Simulation summary

Rh diffusion along the (10-11)[1-210] symmetric tilt grain boundary in hcp Ru by r²SCAN (remark: this method missed its lab check) => energy of Rh in the substitutional position above its ground-state configuration there 0.00 eV, relative energy of the substitutional Rh–vacancy pair on Ru sites, referenced to the most stable Rh state there 1.85 eV